{"compound": "single K atom on free-standing monolayer 1H-WSe2 with a V_WSe6 vacancy complex (one W and its six Se neighbours missing)", "method": "HSE06+rVV10 on r2SCAN+rVV10 geometries", "remark": "not checked against measurements; the empty opening is metastable; leaving the opening costs more", "penetration barrier through the sheet from the landing site [eV]": 0.75}
{"compound": "gaseous MoCpBr2", "system": "name: dibromo(cyclopentadienyl)molybdenum", "method": "binary-encounter-Bethe (BEB) theory on Hartree-Fock orbitals with an ωB97M-V threshold", "remark": "not checked against measurements; Hartree-Fock's electronic state may differ from DFT's", "electron-impact total ionization cross section (TICS) at 50 eV [Å²]": 21.8, "electron-impact total ionization cross section (TICS) at 70 eV [Å²]": 22.6, "electron-impact total ionization cross section (TICS) at 100 eV [Å²]": 21.7, "electron-impact total ionization cross section (TICS) at 200 eV [Å²]": 16.9, "electron-impact total ionization cross section (TICS) at 500 eV [Å²]": 9.75, "electron-impact total ionization cross section (TICS) at 1000 eV [Å²]": 5.88}
{"compound": "cubic Y2O3", "space_group": "Ia-3", "system": "N on O's site next to a vacancy of O, charge -1, atom: N with 4 Y at 2.22 to 2.31 Å, part of the defect", "method": "PBEsol ΔSCF on r2SCAN geometries", "remark": "such values missed their lab check", "N 1s core-level binding energy shift relative to substitutional N on the O site in charge state -1 [eV]": 0.05}
{"compound": "freestanding Al2O3 thin film with (001) surfaces and 6 cation layers derived from the bulk θ structure (C2/m)", "system": "2×1 slab supercell, top and bottom each binding 2 NH3 per 34 Å² cell, (hkl) in the 11.8 × 2.9 × 5.6 Å setting", "method": "r2SCAN+rVV10", "remark": "not checked against measurements", "interlayer spacing between cation layers 1 and 2 (numbered from the surface, averaged over both faces) [angstrom]": 2.607, "interlayer spacing between cation layers 2 and 3 (numbered from the surface, averaged over both faces) [angstrom]": 2.840, "interlayer spacing between cation layers 3 and 4 (numbered from the surface, averaged over both faces) [angstrom]": 2.607}
{"compound": "clean Rh(111)", "system": "surface Rh atom (bonded to H and 9 Rh, and to Si of the adsorbate; 0.1 Å above the adsorbate-free surface's top heavy atom) beside reacted SiH2I2 (split into SiH (on Rh), H (on Rh) and 2 × I (on Rh)), adsorbed at an areal density of 1.01/nm²", "method": "r2SCAN+rVV10", "remark": "other products may be lower", "length of the Rh–H bond [angstrom]": 1.78, "length of the shortest rhodium–rhodium bond [angstrom]": 2.65, "Rh-Rh bond length (max) [angstrom]": 2.78, "surface–adsorbate Rh–Si bond length [angstrom]": 2.28}
{"compound": "amorphous GaZnO_x (Ga/Zn = 1/2)", "system": "O atom (bonded to 4 Zn; 3.75 Å from the defect) at interstitial H (charge +1; as a hydroxyl; nearest metals Zn at 2.3 Å, Zn at 2.4 Å, Ga at 2.5 Å, Zn at 2.5 Å and Zn at 2.6 Å)", "method": "DFT (r2SCAN)", "remark": "not checked against measurements; a learned potential made the glass; without the cell's charged background, about 0.2 eV higher per unit of positive charge; with the core hole its sign may differ", "O 1s BE shift (initial state only) vs. mean O BE of the defect-free film [eV]": -0.28, "initial-state O 1s core-level shift (CLS) from the same atom's binding energy in the pristine structure [eV]": -0.08}
{"compound": "amorphous In-Ga-Zn oxide (In:Ga:Zn = 5:1:6)", "system": "O atom (bonded to 2 In and 1 Zn; 2.36 Å from the defect) at an O vacancy (charge 0; the missing O was bonded to 3 In; nearest metals In at 1.3 Å, In at 2.2 Å, In at 3.0 Å, Zn at 3.3 Å and In at 3.3 Å)", "method": "LAK on r2SCAN geometries", "remark": "such values missed their lab check; a learned potential made the glass; includes a lasting rearrangement of the glass", "¹⁷O QCC (C_Q) [MHz]": 4.51}
{"compound": "cubic BAs", "space_group": "F-43m", "system": "P at an interstitial site, defects of charge -1 at 1 × 10²⁰ cm⁻³, no scattering by free electrons or holes", "method": "r2SCAN + T-matrix and Boltzmann transport", "remark": "this method missed its lab check on dopants that give free carriers", "mean inverse phonon lifetime at 1.5 THz from defect-induced force-constant changes alone [ns⁻¹]": 0.36, "mean inverse phonon lifetime at 2 THz from defect-induced force-constant changes alone [ns⁻¹]": 1.3, "mean inverse phonon lifetime at 3 THz from defect-induced force-constant changes alone [ns⁻¹]": 16, "mean inverse phonon lifetime at 4 THz from defect-induced force-constant changes alone [ns⁻¹]": 93, "mean inverse phonon lifetime at 6 THz from defect-induced force-constant changes alone [ns⁻¹]": 73, "mean inverse phonon lifetime at 8 THz from defect-induced force-constant changes alone [ns⁻¹]": 76}
{"compound": "gaseous InCl(OEt)", "system": "name: chloro(ethoxo)indium", "method": "ωB97M-V//ωB97X-D3(BJ)", "remark": "the ion is at best metastable", "change in cation energy upon geometry optimization from the neutral structure [eV]": -1.06}
{"compound": "atomic P adsorbed on Mo/N-terminated β-Mo2N(001)", "method": "rev-vdW-DF2", "remark": "this method missed its lab check", "formation energy with PH3(g) and H2(g) as reference states [eV]": -2.51}
{"compound": "low quartz (SiO2)", "system": "pair made of Si-site B and Si-site P, charge +1, spin 1/2, about C1 symmetry, nucleus: Si with 4 O at 1.59 to 1.67 Å, 1.67 Å from the atom with the most spin", "method": "DD-PBE0 on HSE06 geometries", "remark": "the isotropic part lacks core polarization", "isotropic part of the ²⁹Si hyperfine tensor [MHz]": 20.7, "anisotropic part b of the silicon-29 hyperfine interaction (where A∥ = a + 2b) [MHz]": -0.62}
{"compound": "gas-phase dissociative electron attachment e⁻ + InMe2(CH2SiMe3) → InMe2 + CH2SiMe3⁻", "method": "ωB97M-V//ωB97X-D3(BJ)", "remark": "not checked against measurements", "0 K thermochemical limit for the reaction [eV]": 1.94}
{"compound": "P-for-Al substitution at the (112)[1-10] symmetric tilt grain boundary in the θ phase CuAl2", "system": "solute coverage of one atom per 0.83 nm²", "method": "DFT (r2SCAN)", "remark": "not checked against measurements; the fracture surfaces are metastable", "ΔW_sep per solute atom (Rice-Wang), solute at the most stable site of either fracture surface, negative for embrittlement [eV]": -1.37, "segregation-induced change in ideal work of fracture per unit area, solute at its most stable site on either fracture surface [J/m2]": -0.27, "E(solute at its most stable site on either fracture surface) − E(solute substituted in bulk CuAl2) [eV]": -1.65}
{"compound": "a random bcc W0.833Re0.167 alloy", "method": "DFT (r2SCAN)", "lattice parameter a [angstrom]": 3.156, "mean nearest-neighbour Re-Re distance [angstrom]": 2.762, "mean Re-W bond length [angstrom]": 2.729, "mean nearest-neighbour W-W distance [angstrom]": 2.734}
{"compound": "amorphous indium gallium zinc oxide with an atomic ratio of In:Ga:Zn = 1:2:1", "system": "O atom (bonded to 2 In and 2 Zn; 3.00 Å from the defect) at an O vacancy (charge 0; the missing O was bonded to 3 In and 1 Ga; nearest metals In at 1.3 Å, Ga at 2.0 Å, In at 2.4 Å, In at 2.5 Å and Zn at 3.1 Å)", "method": "DFT (r2SCAN)", "remark": "such values missed their lab check; a learned potential made the glass", "¹⁷O QCC (C_Q) [MHz]": -1.95, "electric field gradient asymmetry parameter": 0.52}
{"compound": "bare CoSi2(111), ending in a Si-Co-Si trilayer", "system": "C atom (in C2H8NSi; bonded to 3 H and N; one of 2 alike) of reacted SiH3(NMe2) (split into C2H8NSi (on Co and Si) and H (on Co and Si)), coverage 0.91 per nm²", "method": "PBEsol ΔSCF on r2SCAN+rVV10 geometries", "remark": "its lab check passed, but had no case like this; other products may be lower", "C 1s core-level binding energy relative to E_F (calibrated against one experimental peak) [eV]": 285.59}